HSE06 predicts that the vacancy-vacancy pair (V<sub>Al</sub>–V<sub>O</sub>) in theta-alumina (charge +2, spin 3/2, on the Al site with 4 O at a mean 1.77 Å and the O site with 3 Al at a mean 1.83 Å, about Cs symmetry, nucleus: O with 2 Al at 1.90 to 1.91 Å, with the most spin) (remark: the ground state is unsure) has a PAW-sphere p spin population of the atom of 0.721 electrons. HSE06 predicts that P on O's site in monoclinic HfO2 (P21/c) (charge 0, spin 1/2, on the O site with 3 Hf at a mean 2.08 Å, about C1 symmetry, nucleus: O with 3 Hf at 2.06 to 2.15 Å, 3.12 Å from the atom with the most spin) (remark: this charge is never the stable one) has a PAW-sphere p spin population of the atom of 0.014 electrons. HSE06 gives the vacancy-O pair (V<sub>Si</sub>–O<sub>i</sub>) in beta-silicon nitride (#176) (charge -3, spin 1/2, about Cs symmetry, nucleus: O with 1 N at 1.33 Å, part of the defect and with the most spin) a PAW-sphere p spin population of the atom of 0.510 electrons. HSE06 gives a C dopant on a Si site in α-quartz silica (charge -1, spin 1/2, about C1 symmetry, nucleus: O with 1 C at 1.33 Å and 1 Si at 1.60 Å, 1.33 Å from the atom with the most spin) (remark: this charge is never the stable one) a PAW-sphere p spin population of the atom of 0.045 electrons.